Simulation summary

compound, space group, case, theory, remark, result, measured
HfWC, P3m1, "(11-20) surface, 6.2 Å film", PBE, -, vacuum work function 3.45 eV, -
monoclinic WMoAs2I2, "Pm, #6", "isolated sheet, 1L", PBE+D3(BJ), doubtful, vacuum work function 3.21 eV, -
trigonal TaCrN2, "P3m1, #156", -, r²SCAN, -, atomic volume 11.9 Å^3/atom, -
monoclinic GeHfO4, "P21/m, #11", -, PBEsol, -, a-axis length 6.121 Å; length of lattice vector b 3.891 Å; lattice constant c 8.911 Å; ρ 4.931 g/cm³; mean nearest-neighbour distance 1.829 Å; conventional-cell β 90.29 degrees, -
tetragonal Rb3TaO8, "I-42m, #121", "N_O (site 1 of 2), sublattice concentration 1/16", HSE06@PBE, -, computed HOMO-LUMO energy gap ΔE_HL 3.224 eV; M_tot per cell 1 μ_B; largest local spin magnetic moment μ_spin 0.246 μ_B, -
NaCl-type tin monoarsenide, -, "neutral Sn_As, 32-atom simulation cell", PBEsol, -, N(E) within ~0.4 eV of E_F 0.374 states/eV per atom, -
HfSSe, -, "neutral V_Se in a sheet, 36-atom simulation cell", PBE, -, largest local spin magnetic moment μ_spin 0.000 μ_B, -
rhombohedral GaAl3O6, "R3, #146", "neutral V_O (site 1 of 2), pure-element reservoirs, 40-atom supercell", LDA, -, formation energy E_f 6.11 eV, -
ScTaO4, I-4m2, -, PBEsol, -, Voigt–Reuss–Hill shear modulus 55.68 GPa; Young's modulus E in the Hill approximation 151.2 GPa; elastic constant C11 399.5 GPa; elastic constant C12 101.8 GPa, -
cubic LiCa2Mg, "Fm-3m, #225", "(1 1 0)-oriented surface, 11.2 Å slab", PET-OMat-S (machine-learned potential), -, surface energy σ 0.42 J/m², -
cubic Al3Co, "Pm-3m, #221", -, MS2, -, N(E) within ~0.4 eV of E_F 0.347 states/eV per atom, -
rhombohedral NiPd, "R-3m, #166", "(11-20)-oriented surface, 5.3 Å slab", LDA, -, computed bandgap 0.00 eV, -
Bi3SbTe6, -, isolated sheet, PBE, -, ionization energy 5.28 eV, -
InGaSc2O6, Cm, -, PBEsol, -, Debye temperature from elastic constants 443.4 K, -
hexagonal CdAg, "P-6m2, #187", "(11-20)-oriented surface, 7.5 Å slab", MACE-MPA-0 (machine-learned potential), -, surface energy σ 0.65 J/m², -
monoclinic Co4NiCu, "Cm, #8", -, rSCAN, doubtful: it includes the strain energy of another functional's geometry, ΔH_f 0.06 eV atom⁻¹, -
beta-H2CdO2, -, "isolated sheet, 4-layer", LDA, -, ionization energy 4.44 eV, -
trigonal TaNbW2C4, "P3m1, #156", "Bi_Nb, sublattice concentration 1/4", PBE, doubtful: it includes the strain energy of another functional's geometry, substitution energy E_sub 7.63 eV, -
tetragonal MgSn3O4, "I4mm, #107", -, PBEsol+D3, -, lowest zone-center optical phonon frequency (negative if imaginary) 80.19 cm-1, -
tetragonal VNbO4, "P-421m, #113", "neutral v_V, pure-element reservoirs, 24-atom supercell", PBEsol, -, formation energy E_f 3.52 eV, -
YGa2N3, P3m1, -, HSE06, -, computed largest gap near E_F 2.386 eV; computed HOMO-LUMO energy gap ΔE_HL 2.386 eV, -
NiAs-type chromium monoantimonide, -, "(10-10)-oriented surface, 13.7 Å slab", WC, -, net spin moment 1.38 μB/atom, -
tetragonal Ga3PSb2, "I-4m2, #119", "(1 0 0)-oriented surface, 4.2 Å slab", PBE, -, mean nearest-neighbour distance 2.491 Å; vertical distance between the film's topmost and bottommost nuclei 4.021 Å; minimum distance between any two atoms 2.300 Å, -
WS2, P63/mmc, "sheet, 1 layer", HSE06@PBE, -, computed direct band gap 2.446 eV, "bulk WS2 (P63/mmc): smallest direct gap 2.0 eV (300 K, A exciton transition energy, exciton binding not added)"
LiAgF2, P63/mmc, "(11-20) surface, 5.9 Å film", PBEsol, -, mean nearest-neighbour distance 2.000 Å; vertical distance between the film's topmost and bottommost nuclei 4.493 Å; minimum distance between any two atoms 1.882 Å, -
tetragonal InGa4As5, "I-4, #82", "(1 0 0)-oriented surface, 9.1 Å slab", PBEsol, -, mean nearest-neighbour distance 2.518 Å; vertical distance between the film's topmost and bottommost nuclei 8.081 Å; minimum distance between any two atoms 2.441 Å, -
Ga2AlP3, P3m1, "(11-20) surface, 3.9 Å film", HSE06@PBE, -, conduction band minimum below the vacuum level 3.44 eV, -
bcc elemental iron, -, -, optB88-vdW, -, net spin moment 2.11 μB/atom, saturation moment per atom 2.2 μB (bulk)
rhombohedral MgZnSe2, "R3m, #160", "(11-20)-oriented surface, 10.2 Å slab", PBEsol, -, ionization energy 5.89 eV, -
triclinic Y2Sc4AlGaN8, "P1, #1", -, SCAN, -, directional harmonic mean hole mass ⟨1/m_h*⟩⁻¹ 0.530 m_e, -
trigonal NbPtSSe3, "P3m1, #156", "neutral S_i, pure-element reservoirs, 24-atom supercell", rev-vdW-DF2, doubtful: it includes the strain energy of another functional's geometry, formation energy E_f 1.57 eV, -
trigonal Al5GaSb2As4, "P3m1, #156", -, r²SCAN+D3(BJ), doubtful: it includes the strain energy of another functional's geometry, ΔH_f -0.40 eV atom⁻¹, -